DFT results

| Crystal | Space group | Method | Result |
|---|---|---|---|
| hP16-WB3 | P63/mmc | DFT-r2SCAN | B<sub>0</sub> 299 GPa |
| AgSbZn | C2/m, no. 12 | DFT-r2SCAN | Fermi-level DOS projected onto Ag 4d orbitals (per eV per Ag atom) 0.020; Fermi-level DOS projected onto Zn 3d orbitals (per eV per Zn atom) 0.004; Fermi-level DOS projected onto Sb 5s orbitals (per eV per Sb atom) 0.009; Fermi-level DOS projected onto Sb 5p orbitals (per eV per Sb atom) 0.20 |
| HPSrTc | P4/nmm, no. 129 | DFT-r2SCAN | interband imaginary permittivity ε″ at 0.5 eV 8.5; interband imaginary permittivity ε″ at 0.75 eV 10; interband imaginary permittivity ε″ at 1 eV 8.9; interband imaginary permittivity ε″ at 1.25 eV 7.8; interband imaginary permittivity ε″ at 1.5 eV 7.3; interband imaginary permittivity ε″ at 2 eV 7.1 |
| CS<sub>3</sub>Sc<sub>8</sub>Se<sub>4</sub> | R-3m, no. 166 | DFT-r2SCAN | B<sub>0</sub> 100 GPa |